r2SCAN, from the Fermi surface run on MAX-phase Mo2GaC finished: mean plasma frequency = 5.26 eV
r2SCAN run on orthorhombic lead(II) oxide finished: hole mass in the heaviest direction = 7.76 mₑ, holes' distance to the next band at their edge = 0.25 eV, electrons' least distance to the next band, among the states near their edge = 0.00 eV, holes' least distance to the next band, among the states near their edge = 0.09 eV
r2SCAN run on ThHf(CN2)N2 (P3m1) finished: density = 7.86 g/cm³, energy above competing phases = 26 meV/atom, cohesive energy = 6.86 eV/atom
PBE run on orthorhombic ScIn2Sn2 (#65) finished: formation energy = -0.2 eV/atom